Simulation summary

compound; symmetry; functional; remark; enthalpy of mixing ΔH_mix from the R32 end members Au5Sn and Cu5Sn [meV atom⁻¹]
Cu2Au3Sn; P1; PET-OMAD-S (machine-learned potential); doubtful: the cell and its end members may not have kept one structure; -7.143